First-principles data

According to HSE06, Ag in an interstitial position in molybdenite (MoS₂) (No. 194) has an Ag–S nearest-neighbour bond length for charge +1 of 2.54 Å and an Ag–S nearest-neighbour bond length for charge 0 of 2.53 Å.
According to r²SCAN, an Ag atom occupying a Cd lattice site in zincblende CdS (No. 216) has an Ag–S nearest-neighbour bond length for charge 0 of 2.49 Å, a displacement of Ag from the lattice site in charge state 0 of 0.04 Å, an Ag–S nearest-neighbour bond length for charge -1 of 2.52 Å and a displacement of Ag from the lattice site in charge state -1 of 0.02 Å.